WMo2Cr (F-43m) | HSE06 | volume: 14.5 Å³ per atom
chalcopyrite zinc tin nitride (I-42d), P = 5 GPa | HSE06 (remark: without LO-TO splitting) | top optical phonon: 709 cm⁻¹
TaNi6Sn (P4/mmm), +1% biaxial strain in the (110) plane | PET-OMat-S (machine-learned potential) | lowest optical phonon at the zone centre (negative if imaginary): 106.2 cm⁻¹
Mg2CuAu4 (I4/mmm) | HSE06 | calculated band gap: 0.00 eV